Pd in place of one Si atom 2.7 Å below the Si-terminated IrSi(011) surface, axes b < a < c by BEEF-vdW on rescaled rev-vdW-DF2 geometries (remark: the same calculation in rev-vdW-DF2 missed its lab check on pure metals; reference state: a whole plane shifted sideways, so it may depend on the slab's size) => segregation energy (from the like site 4.5 Å deep, negative if this site is favored) -0.05 eV
reaction Co(acac)3* → Co(acac)2* + acac* on Co/Si-terminated CoSi2(110), acac: acetylacetonate by RPBE//rev-vdW-DF2 (remark: DFT didn't follow the whole path) => energy of the transition state relative to the gas-phase reactant 2.00 eV
pristine Rh(111), surface Rh atom (bonded to H and 9 Rh; level with the adsorbate-free surface's top heavy atom) beside the adsorbed product of the step SiH2Cl* → SiH2* + Cl* (earlier: SiH2Cl2 dissociates at its bond to Cl), adsorbate coverage of 1.01 per nm² by RPBE ΔSCF on r²SCAN+rVV10 geometries (remark: its lab check passed, but had no case like this; the product may have lower forms) => core-level Rh 3d5/2 binding energy (from the Fermi level, calibrated to one measured line) 306.65 eV, core-level Rh 3d5/2 binding-energy shift (relative to the substrate's own line) -0.57 eV
Si0.5Ge0.5(100)-p(2×2) (clean, asymmetric-dimer model), Al atom (in CH3AlCl; bonded to C and Cl, and to Ge of the surface) of reacted AlMe2Cl (split into CH3AlCl (on Ge and Si) and CH3 (on Si)), adsorbate coverage of 0.82 per nm² by HSE06 ΔSCF on r²SCAN+rVV10 geometries (remark: not checked against measurements; one random arrangement of the alloy; other products may be lower) => core-level Al 2p3/2 binding-energy shift (relative to Al bonded to 2 C and Cl in gaseous AlMe2Cl) -1.18 eV
aluminum nitride, N–Ge complex (N_i–Ge_Al), charge 0, Cs symmetry, atom: the defect's N, with 1 N, 1 Ge and 3 Al as neighbours by r2SCAN meta-GGA => single-atom (Einstein) wavenumber (stiffest axis, with all other atoms held) 972 cm-1, single-atom (Einstein) wavenumber (middle axis, with all other atoms held) 687 cm-1, single-atom (Einstein) wavenumber (softest axis, with all other atoms held) 310 cm-1
clean Si(001)-2×1, strained by +1.5% in its plane, neutral P atom on Si's site, 2.44 nm² cell by r²SCAN+rVV10 (remark: its k-points omit Γ, so the gap may be too wide; the reference's carrier lies at the surface, so it depends on that one's depth) => calculated gap of the thin slab with its surface states (with P in the top atomic layer) 0.45 eV, calculated gap of the thin slab with its surface states (with P in the second atomic layer) 0.25 eV
pristine Co(0001), ordered monolayer of the carboxylic acid C12H24O3 (R-COOH → RCOO* + ½ H2, R = 11-hydroxyundecyl), 4.76 × 10¹⁴ molecules/cm², 1 per cell by optB88-vdW on rev-vdW-DF2 geometries (remark: not checked against measurements; uncertain by about 0.2 μB) => change in the ferromagnetic slab's spin moment on coating -0.1 μB per molecule
tetragonal ordered Ga0.5Al0.5Sb (space group P-4m2, no. 115), Ni at an interstitial site, ordered compound, μi set to the pure elements by HSE06 hybrid DFT (remark: a lower state may be missing; a hybrid suits this metal reservoir poorly; not checked against measurements) => formation energy with Fermi level in mid gap 1.01 eV, most stable charge with Fermi level in mid gap 0.00 e, formation energy with Fermi level at valence band top (charge +1) 0.72 eV, formation energy with Fermi level at valence band top (charge 0) 1.01 eV
gas-phase dissociation SbMe2(OSiMe3)⁻ → SbMe(OSiMe3) + CH3⁻ by ωB97M-V//ωB97X-D3(BJ) (remark: not checked against measurements; the ion is at best metastable) => dissociation energy at 0 K 2.47 eV
N dangling bond (back-bonded to two Si atoms) with added F near the Si3N4/Si(001) interface, d_int = 4.4 Å (in a-Si3N4, from interface #1) by HSE06 hybrid DFT (remark: one site in one model; the site was built around H, so may be tight; a lower structure may be missing; not checked against measurements) => passivation reaction energy (negative if exothermic) exchanging atoms with F2 molecules (Fermi level at mid-gap of Si) -0.82 eV, passivation reaction energy (negative if exothermic) from HF, releasing 1/2 H2 (Fermi level at mid-gap of Si) 2.09 eV
pristine Au(111), ordered monolayer of the phosphonic acid C12H11O3P (R-PO(OH)2 → RPO3H* + ½ H2, R = biphenyl-4-yl), 4.58 × 10¹⁴ molecules/cm², 2 per cell by optB88-vdW on rev-vdW-DF2 geometries (remark: not checked against measurements; noisy by about 0.05 eV; without the herringbone reconstruction) => work function of the uncoated surface 5.50 eV
(0001)-oriented β-Si3N4 covered by OH and NH species at respective areal densities of 6.0 and 6.0 per nm², etch step (*N)SiF3 + HF(g) + H2O(g) → *NH + H2O(g) + SiF4(g) (HF breaking the last Si-N back bond, with H2O as the proton's relay; once the site has reacted with 2 HF), in-plane cell area of 1.50 nm² by transition-state theory on HSE06-D3(BJ)//r²SCAN+rVV10 with a ωB97M-V cluster correction (remark: r2SCAN+rVV10 missed its lab check on barriers; the adsorbed state has already changed a bond; the reference surface relaxed to a lower form; the surface is metastable, as it has a lower form) => log10 of the rate constant of crossing the barrier in s⁻¹ (from the adsorbed state, 25 °C) -12.9, log10 of the rate constant of crossing the barrier in s⁻¹ (from the adsorbed state, 250 °C) -2.4, log10 of the rate constant of crossing the barrier in s⁻¹ (from the adsorbed state, 600 °C) 3.2